First-principles data

formula; symmetry; system; functional; work function [eV]
YSc2; #191; (11-22) slab; r²SCAN; 3.22
Hf2Cu2Ga3; Cmcm; (010) surface; r²SCAN; 4.45
Nb3Ir; Pm-3n; (210) surface; r²SCAN; 4.12
Ra6AgS5; #11; (10-3) slab; r2SCAN+rVV10; 2.07
Ti2GaO; #194; (10-12) slab; r²SCAN; 3.55
NaTa2N3; P-3m1; (01-12) surface; r²SCAN; 2.78
LiNbSeS; #186; (10-10) slab; r2SCAN+rVV10; 3.51
KMgMnAs2; #119; (001) slab; r²SCAN; 2.40
Na3NiAg2Sn3; #189; (10-10) slab, ISPIN = 1; r²SCAN; 3.14
B2 cobalt aluminide; #221; (111) slab; r²SCAN; 4.43
Pd6SiAs; #26; (010) slab; r²SCAN; 4.67
MgGe2Te2; #164; (10-12) slab; r2SCAN+rVV10; 4.73
pentavanadium trisilicide; #140; (411) slab; r²SCAN; 4.28
Pd2CuGa; #139; (100) slab; r²SCAN; 4.54
ScPd2Sb; #225; (331) slab; r²SCAN; 4.31
MgCu2Si2; #139; (103) slab; PBEsol; 4.59